First-principles data

[RPBE] cubic rhodium (Rh) (Fm-3m), tensile loading in the [111] direction, uniaxial stress state (remark: the same calculation in r2SCAN missed its lab check; in r2SCAN an instability sets in before the peak): theoretical tensile strength, taken at the first true-stress peak = 34.4 GPa